compound, system, theory, remark, result
ligand dissociation step (cyclo[C(CH2)CHCHCHCH])Ir(CHD)(ad) → cyclo[C(CH2)CHCHCHCH](ad) + Ir(CHD)(ad) on the (111) facet of Ir, "chd: 1,3-cyclohexadiene", rev-vdW-DF2, this method missed its lab check, "intrinsic activation energy of the surface step, from the adsorbed reactant 0.34 eV"
HF attack on cluster-modeled low-k organosilicate (Si(CH3)2(OH)-OSiH3) in water with Si-O bond rupture, "1 M etchant, 3 more waters treated explicitly, associative channel", PBE0-D3(BJ)/SMD//B3LYP-D4, "this method missed its lab check; in ωB97M-V/SMD it lies below a neighboring minimum, so is no barrier from that side", Gibbs free energy change from the isolated reactants to the second transition state (hydrogen transfer) at 25 °C 73.4 kJ/mol; Gibbs free energy of TS3 (Si-O bond cleavage and H transfer) relative to the separated reactants at 25 °C 72.6 kJ/mol